| formula | symmetry | method | calculated band gap [eV] |
|---|---|---|---|
| Zr2RuFeSe2 | R3m | PBE | 0.00 |